{"compound": "Pb-doped 4H-SiC (P6₃mc, 3.0×10²¹ cm⁻³, 6.25% of C sites substituted)", "system": "periodic array of neutral dopants, site beside 4 Si (hexagonal), at the undoped r2SCAN lattice, site symmetry 3m, no spin-orbit coupling", "method": "LAK on r2SCAN geometries", "remark": "not checked against measurements; the structure may be peculiar to so small a cell; another form is close in energy, and other methods may prefer it; the doped cell is a semimetal", "calculated mean energy of the lowest Pb p level in the gap (above the valence band edge) [eV]": 1.36, "calculated bottom of the lowest Pb p level in the gap (above the valence band edge) [eV]": 0.99, "calculated top of the lowest Pb p level in the gap (above the valence band edge) [eV]": 1.74, "filling of the lowest Pb p level in the gap [%]": 100, "share on Pb of the lowest Pb p level in the gap [%]": 34}